DFT results

## TiCl4/InAs(110), clean surface, associative (non-dissociative) adsorption at 0.64 nm⁻²
r2SCAN+rVV10 results
Bader charge on the adsorbate (net, positive for electron loss): -0.50 e
E_vac(after adsorption) − E_vac(before adsorption): 0.50 eV

## H_O defect in a Mo(110)/m-HfO2(010)/Mo(110) MIM structure with 5.6 additional O atoms per nm², distance to the outermost electrode plane 1.8 Å, interface 1, neighbours: 2 Hf, 1 Mo, sheet density 9.4×10¹³ cm⁻²
PBEsol results
remark: one site in one model; only its sign was checked against measurements
ΔΦB,n (> 0 when the effective work function increases): -0.08 eV

## wurtzite Al0.75Sc0.25N with As on 4.17% of the anion sites, stress-free, one quasi-random Al36Sc12N46As2 cell, single domain
LDA results
remark: not checked against measurements
elastic stiffness C11: 310 GPa
elastic stiffness C12: 149 GPa
elastic stiffness C13: 123 GPa
elastic stiffness C33: 252 GPa
elastic stiffness C44: 93 GPa

## rutile (TiO2), titanium–oxygen divacancy, charge -1, spin 1/2, about C1 symmetry, nucleus: O with 2 Ti at 1.75 to 1.86 Å, 2.77 Å from the atom with the most spin
HSE06 results
remark: this charge is never the stable one
a_iso(¹⁷O): -4.57 MHz
A_dip(¹⁷O) (A∥ = A_iso + 2A_dip): -3.63 MHz
¹⁷O NQCC: -0.87 MHz
EFG asymmetry (Vxx − Vyy)/Vzz: 0.39
N↑ − N↓ in the atom's Voronoi cell: 0.022 electrons
Ns↑ − Ns↓ in the atom's PAW sphere: 0.001 electrons

## densified glassy SiO2 with a single Zn interstitial, averaged over cells with only the lowest-energy site of each counted
DD-PBE0 on r2SCAN geometries results
remark: not checked against measurements; the glass is a bond-switching model
ε(0/2+) − Ev: 5.30 eV

## Co in bcc W (at the Σ7 (321)[-111] STGB), W-site substitution, solute areal density 5.32 nm⁻²
LDA results
remark: the solute changed the boundary's structure; the functionals differ on the solute's moment
magnetic moment of the Co solute: 0.00 μ_B

## wurtzite AlN, complex of a vacancy on the N sublattice and an O dopant on a N site, charge +1, spin 1/2, about Cs symmetry, nucleus: Al with 3 N at 1.88 to 1.92 Å, 2.92 Å from the atom with the most spin
HSE06 results
remark: the isotropic part lacks core polarization
²⁷Al Fermi contact coupling A_iso: 32.1 MHz
²⁷Al dipolar hyperfine coupling b (A∥ = a_iso + 2b): 8.43 MHz

## anatase TiO2 co-doped with 4 Al and 4 Sb on Ti sites per 8 formula units, lowest-energy config. found, stress = 0, SG P2/c
r2SCAN+rVV10 results
remark: not checked against measurements
smallest of the lattice parameters a, b and c: 3.794 Å
median of the lattice constants a, b and c: 3.794 Å
max(a, b, c): 9.428 Å
volume per formula unit: 33.93 Å³
Δr_max from ideal atomic positions: 0.08 Å

## Nb replacing a host Li atom at the 180° domain wall lying in the (11-20) plane of ferroelectric LiNbO3 (R3c), for the Y wall, with a charge-+4 defect at (0.25, 0.25, 0.25) in rhombohedral coordinates of the non-polar parent and a wall defect density of 1 per 82 Å²
LDA on r2SCAN+rVV10 geometries results
remark: not checked against measurements
clean-wall barrier for an equal wall area: 0.141 eV

## amorphous Ta2O5 surface bearing 4.7 OH groups per nm², reaction C5H13O2Si* + H2 → C5H14O2Si + H* at a full inhibitor layer of trimethoxy(propyl)silane (bound by Si(nPr)(OMe)3 + H* → SiC5H13O2* + CH4O; 1.6 per nm²), surface cell area 1.27 nm², p = 10 Pa
transition-state theory on rev-vdW-DF2//r2SCAN+rVV10 results
remark: r2SCAN+rVV10 missed its lab check on layers' densities and losses; one patch of a glass that a learned potential made; the slab has a lower form
Arrhenius activation energy referenced to the adsorbed state at 250 °C: 2.27 eV
common logarithm of the forward reaction rate coefficient (per second, from the adsorbed state) at 250 °C: -10.6
base-10 logarithm of the reverse rate coefficient in s⁻¹ at 250 °C: 3.3
Arrhenius activation energy for desorption of the gaseous product at 250 °C: 0.95 eV
log10 of the desorption rate constant of the gaseous product in s⁻¹ at 250 °C: 10.0
log10 of the reaction probability per impingement at T = 250 °C: -24.4

## Pd2Al3 (No. 164), Al on Pd's site paired with one Pd vacancy
r2SCAN results
remark: this method missed its lab check on diffusion in compounds
effective E_f of the defect in stoichiometric material at 300 °C: 1.45 eV

## amorphous GaZnO_x (Ga/Zn = 1/1), Zn atom (bonded to 4 O; 3.25 Å from the defect) at interstitial H (charge +1; as a hydroxyl; nearest metals Zn at 2.3 Å, Zn at 2.4 Å, Zn at 2.5 Å, Zn at 2.8 Å and Zn at 3.2 Å)
r2SCAN results
remark: such values missed their lab check; a learned potential made the glass
⁶⁷Zn C_Q: -15.5 MHz
electric-field-gradient (EFG) asymmetry η: 0.39